DFT results

formula & symmetry & system & functional & Seebeck coefficient α (no doping, 300 K, 1/τ ∝ DOS) [μV K⁻¹] \\
\hline
Ag2CdSnTeSe3 & Cm, No. 8 & temperature: 300 & scattering in proportion to the density of states in r²SCAN with spin-orbit coupling & -120 \\